DFT results

r²SCAN gives Mg$_{8}$Ir$_{2}$Pd [Immm] an Ir 5d projected DOS at the Fermi level (states/eV per Ir atom) of 0.46 and a Pd 4d projected DOS at the Fermi level (states/eV per Pd atom) of 0.12.
r²SCAN gives LiCu2BP2O8(OH)2 [C2/c] an elastic constant C$_{11}$ of 121 GPa, an elastic constant C$_{12}$ of 20.1 GPa, an elastic constant C$_{13}$ of 48.5 GPa, an elastic constant C$_{22}$ of 125 GPa, an elastic constant C$_{23}$ of 43.7 GPa and an elastic constant C$_{33}$ of 174 GPa.
r²SCAN gives La$_{2}$Ru$_{2}$Ir$_{3}$B$_{4}$ [Fmmm] a V$_{zz}$(La) of 21.9 ×10²¹ V/m², an electric field gradient asymmetry η at the lanthanum nucleus of 0.95, a size of the La NMR quadrupolar coupling C$_{Q}$ of 109 MHz, a highest-frequency La NQR line of 21.1 MHz, a V$_{zz}$(Ru) of 7.17 ×10²¹ V/m² and an electric field gradient asymmetry η at the ruthenium nucleus of 0.29.
r²SCAN predicts that BaNiUS$_{4}$ [P-1] has a V$_{zz}$(Ba) of -8.81 ×10²¹ V/m², an electric field gradient asymmetry η at the barium nucleus of 0.27, a size of the Ba NMR quadrupolar coupling C$_{Q}$ of 50.3 MHz, a highest-frequency Ba NQR line of 25.5 MHz, a V$_{zz}$(Ni) of -5.59 ×10²¹ V/m² and an electric field gradient asymmetry η at the nickel nucleus of 0.68.